{"compound": "TiIrO4", "space_group": "#65", "method": "BEEF-vdW", "remark": "doubtful: it includes the strain energy of another functional's geometry", "energy relative to the ordered I41md structure [meV per atom]": -2.655}
{"compound": "Au5SnAs2", "space_group": "Immm", "method": "optB86b-vdW", "near-Fermi-level density of states (DOS, window half-width ≈ 0.2 eV) [states/eV per atom]": 0.375}
{"compound": "TiCoIrAg", "space_group": "P4222", "method": "PET-OMat-S (machine-learned potential)", "formation energy from the elements [eV/atom]": -0.1}
{"compound": "TlCdCrI6", "space_group": "#149", "method": "PBEsol+DMFT", "largest lasting magnetic moment of any d shell in the paramagnetic regime [μ_B]": 3.340, "maximum instantaneous local moment of a d shell [μ_B]": 3.527}
{"compound": "CuPtCo2O4", "space_group": "#13", "method": "DFT (r2SCAN)", "remark": "doubtful: two programs disagree under PBEsol", "near-Fermi-level density of states (DOS, window half-width ≈ 0.4 eV) [states/eV per atom]": 0.259}
{"compound": "Ti2Ni2Au", "space_group": "#127", "method": "OFR2", "near-Fermi-level density of states (DOS, window half-width ≈ 0.2 eV) [states/eV per atom]": 0.619}
{"compound": "VRe2", "space_group": "#227", "system": "at the lattice parameters of VMn2", "method": "PBEsol+SOC", "computed band gap Eg [eV]": 0.0}
{"compound": "RbKAg2Te2", "space_group": "#164", "method": "DFT (PBEsol)", "volume [A^3/atom]": 32}